| compound | space group | system | method | remark | result |
|---|---|---|---|---|---|
| Li6WN4 | P42/nmc | at 600 K | DFT (r2SCAN) | - | ω at 50% κph accumulation (100 nm grains) 89 cm^-1; ω at 90% κph accumulation (100 nm grains) 392 cm^-1 |
| Ba3B6O11F2 | P2_1 | p-type conduction | HSE06+SOC | The holes are so heavy that they may hop rather than move in bands, which the calculation assumes | thermopower S with 1e+18 carriers/cm³ at 300 K 741 μV/K; thermopower S with 1e+19 carriers/cm³ at 300 K 543 μV/K; thermopower S with 1e+20 carriers/cm³ at 300 K 344 μV/K; thermopower S with 1e+21 carriers/cm³ at 300 K 140 μV/K |
| manganese disulphide | P-3m1 | calculated at 600 K | r2SCAN+rVV10 | - | ω at 50% κph accumulation (100 nm grains) 113 cm^-1; ω at 90% κph accumulation (100 nm grains) 183 cm^-1 |
| Y4Ti2Nb2O15 | Imm2 | - | DFT (r2SCAN) | has imaginary modes | high-frequency dielectric constant 5.46; RI 2.34; optical anisotropy Δn 0.076; electronic zero-frequency reflectivity R(0) 0.160; electronic part of the polarisability (αel) 37.9 Å³ per formula unit; wavenumber of the highest-lying longitudinal polar phonon 764 cm^-1 |
| YWB4 | Pbam | - | HSE06+SOC | - | σ/τ (undoped, 300 K) 0.0011 ×10¹⁸ per Ω m s; σ/τ (undoped, 600 K) 0.21 ×10¹⁸ per Ω m s; σ/τ (undoped, 900 K) 1.5 ×10¹⁸ per Ω m s |
| cobalt sulfoantimonide | P2_13 | - | DFT (r2SCAN) | - | wavenumber of the highest-lying longitudinal polar phonon 355 cm^-1 |
| Ge2Sb2Se5 | P-3m1 | - | r2SCAN+rVV10 | - | phonon contribution to the Helmholtz free energy (T = 50 K) 20 meV per atom; phonon contribution to the Helmholtz free energy (T = 100 K) 13 meV per atom; phonon contribution to the Helmholtz free energy (T = 200 K) -14 meV per atom; phonon contribution to the Helmholtz free energy (T = 298 K) -54 meV per atom; phonon contribution to the Helmholtz free energy (T = 600 K) -218 meV per atom; phonon contribution to the Helmholtz free energy (T = 1000 K) -496 meV per atom |
| SrNiTeO6 | P312 | - | r2SCAN+U | - | high-frequency dielectric constant 4.69; ε_ion 5.21; RI 2.17; optical anisotropy Δn 0.520; electronic zero-frequency reflectivity R(0) 0.136; electronic part of the polarisability (αel) 15.6 Å³ per formula unit |
| La2AuAs2O | C2/m | electrons | HSE06+SOC | - | peak relaxation-time-normalized power factor at 300 K 11 ×10¹⁰ W/(m K² s); peak relaxation-time-normalized power factor at 600 K 26 ×10¹⁰ W/(m K² s); peak relaxation-time-normalized power factor at 900 K 39 ×10¹⁰ W/(m K² s) |
| BiAl(BO3)2 | C2 | - | DFT (r2SCAN) | - | Fröhlich α (electrons) 2.78; conduction-band polaron binding energy 176 meV; polaron effective mass m*p (electron) 1.5 m_0; αh 4.87; hole polaron binding energy 318 meV; average longitudinal optical (LO) phonon energy 61 meV |
| Mg4CdS5 | I-4m2 | at 600 K | DFT (r2SCAN) | - | κph 5.4 W/(m·K); κ_lat without phonon-isotope scattering 5.5 W/(m·K); phonon thermal conductivity κph in grains of size 100 nm 3.8 W/(m·K); thermal diffusivity α (lattice only) 3.1 mm²/s; constant-volume heat capacity 1.73 MJ/(m³ K); heat-capacity-weighted anharmonic linewidth (% of frequency) 2.5 |
| AgZnInF6 | P-31c | - | DFT (r2SCAN) | - | mean force-constant self-term for Ag 51 N/m; mean force-constant self-term for Zn 176 N/m; mean force-constant self-term for In 344 N/m; mean force-constant self-term for F 107 N/m |
| SrAg2RhF8 | P2/m | - | DFT (r2SCAN) | without LO-TO splitting | top zone-centre optical mode 524 cm^-1 |
| Hf4CN3 | Pm-3m | - | DFT (r2SCAN) | - | single-axis rms displacement u_rms (Hf, 298 K) 0.051 angstrom; single-axis rms displacement u_rms (C, 298 K) 0.058 angstrom; single-axis rms displacement u_rms (N, 298 K) 0.060 angstrom |
| SrCu(SeO3)2 | C2/c | - | DFT (r2SCAN) | - | mean force-constant self-term for Sr 93 N/m; mean force-constant self-term for Cu 231 N/m; mean force-constant self-term for Se 560 N/m; mean force-constant self-term for O 229 N/m |
| MgSeF6 | P2_1/c | - | DFT (r2SCAN) | without LO-TO splitting | top zone-centre optical mode 595 cm^-1 |